Computed values

- BaAgPuS<sub>3</sub> in Cmcm: r²SCAN+rVV10 average volume per atom 25 Å³ per atom
- SrCuScS3 in P21/m: r2SCAN meta-GGA 44 component of the elastic stiffness tensor in Voigt notation 37.1 GPa, 55 component of the elastic stiffness tensor in Voigt notation 35.3 GPa, 66 component of the elastic stiffness tensor in Voigt notation 49.3 GPa, 15 component of the elastic stiffness tensor in Voigt notation -7.1 GPa, 25 component of the elastic stiffness tensor in Voigt notation -0.5 GPa, 35 component of the elastic stiffness tensor in Voigt notation 4.7 GPa
- BaAu2BiAs in P21/m: r²SCAN+rVV10 ρ × λ (worst axis) 80.6 ×10⁻¹⁶ Ω m²
- La<sub>2</sub>Zn<sub>3</sub>Al in Imm2: r2SCAN meta-GGA average La Bader charge 1.40 e, average Zn Bader charge -0.95 e, average Al Bader charge 0.05 e